Calculated properties

Q: What does r2SCAN give for monoclinic ZrSrSbAsO8 (space group Cm) (remark: doubtful: the cell and its end members may not have kept one structure)?
A: The mixing energy relative to SrZrAs2O8 and SrZrSb2O8 in the C2/m structure is 51.28 meV per atom.